Computed values

When V_O–N complex near the a-Al2O3/a-InGaZnO4 interface (distance from interface 1 into the amorphous Al2O3: 0.6 Å) is calculated with HSE06 (remark: one site in one model; one charge is only metastable; the passivant doesn't stay bonded at the defect; the defect moves or rebonds away from this site; includes a wider rearrangement of the stack; its depth differs with its charge; this method missed its lab check), the E(+4/+3) − EV, with EV of amorphous InGaZnO4 is 2.77 eV.